orthorhombic Ca2Si, (001) surface, Ca-terminated, with Si beneath | r²SCAN | displacement of surface calcium atoms away from the middle of the slab -0.18 angstrom
rock-salt TaC (Fm-3m, No. 225), (100) surface, TaC-terminated, with TaC beneath | r²SCAN | displacement of surface tantalum atoms away from the middle of the slab -0.15 angstrom | displacement of surface carbon atoms away from the middle of the slab 0.05 angstrom
wurtzite ZnS (P63mc), (11-20) surface, ending in ZnS over ZnS | r²SCAN | displacement of surface zinc atoms away from the middle of the slab -0.43 angstrom | displacement of surface sulfur atoms away from the middle of the slab 0.12 angstrom
stannite SnMgCu2S4, (001) surface, terminated by a half layer of Cu, with 2 S beneath | r²SCAN | displacement of surface copper atoms away from the middle of the slab -1.04 angstrom
iron aluminum germanide (Fe3AlGe) (R-3m, No. 166), (0001) surface, terminated by a half layer of Ge, with Fe3Al beneath | r²SCAN | displacement of surface germanium atoms away from the middle of the slab -0.05 angstrom
intermetallic Mg4CuGa (I422, No. 97), (100) surface, terminated by 2 Mg, with CuGa beneath | r²SCAN | displacement of surface magnesium atoms away from the middle of the slab -0.17 angstrom
C8H40N4O16P4 (P21/c, No. 14), (001) surface, terminated by H (out of HO), with H, C (out of CH2O), 2 H, H (out of HN), a half layer of C, N (out of HN), 2 H, H2O (out of CH2O), O, O (out of HO) and O beneath | r²SCAN+rVV10 | displacement of surface hydrogen atoms away from the middle of the slab -0.02 angstrom
yttrium copper selenide (YCuSe2) (C2/m, No. 12), (100) surface, Cu-terminated, with Se beneath | r²SCAN | displacement of surface copper atoms away from the middle of the slab -0.44 angstrom
hafnium titanium carbide (HfTi2C2) (R-3m, No. 166), (10-11) surface, Ti-terminated, with C and Hf beneath | r²SCAN | displacement of surface titanium atoms away from the middle of the slab -0.46 angstrom
strontium beryllium fluoride (SrBeF4) (P21/c, No. 14), (010) surface, SrF-terminated, with F beneath | r²SCAN | displacement of surface fluorine atoms away from the middle of the slab -0.18 angstrom | displacement of surface strontium atoms away from the middle of the slab -0.37 angstrom
Ba3Si2B6O16 (P-1), (011) surface, ending in O over BO2 | r²SCAN | displacement of surface oxygen atoms away from the middle of the slab -0.19 angstrom
barium silver tin sulfide (BaAg2SnS4) (I222, No. 23), (010) surface, terminated by 2 S, with BaAg2Sn beneath | r²SCAN | displacement of surface sulfur atoms away from the middle of the slab 0.06 angstrom
intermetallic NbAu (Cmme, No. 67), (110) surface, NbAu-terminated, with NbAu beneath | r²SCAN | displacement of surface niobium atoms away from the middle of the slab -0.22 angstrom | displacement of surface gold atoms away from the middle of the slab -0.03 angstrom
Ti4SiN2 (Cmcm, No. 63), (130) surface, Si-terminated, with Ti beneath | r²SCAN | displacement of surface silicon atoms away from the middle of the slab 0.20 angstrom
yttrium aluminum silicide (Y2Al3Si2) (C2/m, No. 12), (001) surface, Si-terminated, with Y beneath | r²SCAN | displacement of surface silicon atoms away from the middle of the slab 0.08 angstrom
maricite-type VMgAgO4, (100) surface, O-terminated, with V, Ag and 3 O beneath | r²SCAN | displacement of surface oxygen atoms away from the middle of the slab -0.15 angstrom
monoclinic SrC2, (11-1) surface, Sr-terminated, with C beneath | r²SCAN | displacement of surface strontium atoms away from the middle of the slab -0.23 angstrom
monoclinic Co2NiSe4, (001) surface, terminated by a half layer of Se, with a half layer of Ni, a half layer of Se and Co beneath | r²SCAN | displacement of surface selenium atoms away from the middle of the slab -0.08 angstrom
intermetallic Ca3Pt7Al2 (R-3m, No. 166), (0001) surface, terminated by a half layer of Pt, with Ca beneath | r²SCAN | displacement of surface platinum atoms away from the middle of the slab -0.02 angstrom
rock-salt LaN, (210) surface, LaN-terminated, with LaN beneath | r²SCAN | displacement of surface lanthanum atoms away from the middle of the slab -0.12 angstrom | displacement of surface nitrogen atoms away from the middle of the slab -0.36 angstrom
titanium aluminum carbide (Ti3AlC) (Cmcm, No. 63), (010) surface, terminated by a half layer of Al, with 2 Ti beneath | r²SCAN | displacement of surface aluminum atoms away from the middle of the slab -0.11 angstrom
Hf2Al (I4/mcm), (100) surface, ending in Hf over Al | r²SCAN | displacement of surface hafnium atoms away from the middle of the slab -0.34 angstrom
perovskite TiLaO3 (Pnma, No. 62), (100) surface, terminated by 2 O, with La beneath | r²SCAN | displacement of surface oxygen atoms away from the middle of the slab -0.23 angstrom
NiHoO3 perovskite (Pnma, No. 62), (121) surface, O-terminated, with 4 O and Ho beneath | r²SCAN | displacement of surface oxygen atoms away from the middle of the slab -0.75 angstrom